r2SCAN+SOC run on ordered Ta2.5Nb0.5C2 (P4/m, #83) finished: atomic volume = 12.0 Å³/atom
HSE12 run on yttrium scandium aluminum nitride (Y3Sc2AlN6) (P4/mmm, #123) finished: theoretical energy gap = 1.37 eV
GGA-PBEsol run on ZrFe5O3 (P31m) finished: net spin moment = 1.58 μ_B/atom
PET-OMAD-S (machine-learned potential) run on Ga4PAs2Sb (P-42m) finished: formation energy from the elements = -0.26 eV per atom